r2SCAN+rVV10 gives Br-covered InP(110) at a coverage of 16.3 Br atoms/nm², starting from the clean surface (1.47 nm² cell) (remark: a lower structure may exist; a rebuilt layer, which a real surface needn't reach; from a provisional projection) a mean Br-In ICOHP (added Br bonded to 2 In) of -3.31 eV and a mean Br-In bond order ICOBI (added Br bonded to 2 In) of 0.52.